First-principles data

When CdI2-type NiO2 is calculated with r2SCAN+rVV10, the net moment is 0.00 μB/atom.
When monoclinic Ge5P6 (C2/m, No. 12) is calculated with DFT-HSE06, the net moment is 0.00 μB/atom.
We ran r2SCAN+U on Pb7Mn4O15 (Pc) (remark: the magnetic order is undecided) and found that its net moment is 0.46 μB/atom.
When trigonal Fe5AlS8 (P3m1, No. 156) is calculated with DFT-r2SCAN, the net moment is 0.00 μB/atom.
We ran DFT-PBEsol on tetragonal ScRu2Ge2 (I4/mmm, No. 139) and found that its net moment is 0.00 μB/atom.
When P4Se3 (R3m) is calculated with r2SCAN+rVV10, the net moment is 0.00 μB/atom.
We ran DFT-r2SCAN on Pd5Au2In2 (Cmcm) and found that its net moment is 0.00 μB/atom.
When Ti3Pd2InO (Fd-3m) is calculated with DFT-PBEsol, the net moment is 0.00 μB/atom.
When rhombohedral La2GeS (R-3m, No. 166) is calculated with DFT-r2SCAN, the net moment is 0.00 μB/atom.
We ran SCAN on BaIr3Al4 (P4/mmm) and found that its net moment is 0.00 μB/atom.
We ran DFT-r2SCAN on orthorhombic Bi4Ti3O12 (Aea2, No. 41) and found that its net moment is 0.00 μB/atom.
We ran r2SCAN0 on orthorhombic Ba2SiO4 (Pnma, No. 62) and found that its net moment is 0.00 μB/atom.
We ran DFT-r2SCAN on hexagonal LaCoTeO6 (P6322, No. 182) and found that its net moment is 0.00 μB/atom.
When cubic TiTe3O8 (Ia-3, No. 206) is calculated with HSE06+D3, the net moment is 0.00 μB/atom.
When tetragonal CsBaSb (P4/nmm, No. 129) is calculated with DFT-r2SCAN, the net moment is 0.00 μB/atom.
When monoclinic Y4CoSc3W4O24 (Cc, No. 9) is calculated with r2SCAN+rVV10, the net moment is 0.00 μB/atom.
When YOF (P4/n) is calculated with DFT-r2SCAN, the net moment is 0.00 μB/atom.
When monoclinic HfO(SeO3) (C2/c, No. 15) is calculated with r2SCAN+D4, the net moment is 0.00 μB/atom.
We ran DFT-r2SCAN on Sc2Sb (P4/nmm) (remark: the magnetic order is undecided) and found that its net moment is 0.14 μB/atom.
When tetragonal LiAu (P4/mmm, No. 123) is calculated with DFT-PBEsol, the net moment is 0.00 μB/atom.
We ran r2SCAN+rVV10 on monoclinic CsInSe2 (C2/c, No. 15) and found that its net moment is 0.00 μB/atom.
We ran DFT-HSE06 on orthorhombic Bi6O6TeBr4 (Amm2, No. 38) and found that its net moment is 0.00 μB/atom.
We ran r2SCAN+rVV10 on monoclinic ordered Hg0.5Cd0.25Zn0.25Se0.25S0.75 (Cm, No. 8) and found that its net moment is 0.00 μB/atom.
When tetragonal CaAu2O6 (P42/mnm, No. 136) is calculated with DFT-r2SCAN, the net moment is 0.00 μB/atom.
When KNaMg2H2F4 (Immm) is calculated with PBE0, the net moment is 0.00 μB/atom.
We ran r2SCAN+U on triclinic Pb5Ti5O14 (P1, No. 1) and found that its net moment is 0.00 μB/atom.
We ran r2SCAN+rVV10 on Au3VTe4 (P-43m) and found that its net moment is 0.00 μB/atom.
When rhombohedral Be2Ni3O8 (R-3m, No. 166) is calculated with r2SCAN+U+rVV10, the net moment is 0.00 μB/atom.
We ran DFT-r2SCAN on Ti3C2Cl2 (R-3m) and found that its net moment is 0.00 μB/atom.
When monoclinic CuO (P21/c, No. 14) is calculated with r2SCAN+U, the net moment is 0.00 μB/atom.
We ran DFT-r2SCAN on ScTiCN (R3m) and found that its net moment is 0.00 μB/atom.
When TaVO4 (P-421m) is calculated with r2SCAN+U, the net moment is 0.00 μB/atom.